Simulation summary

Na2 O4 Ra1 Si1 [I-42m] was studied in HSE06, where its computed min. direct gap equals 5.23 eV.
the manganese iron arsenide MnFeAs$_{2}$ [Pmn2$_{1}$] was studied in r2SCAN, where its formation energy from the elements equals -0.23 eV per atom.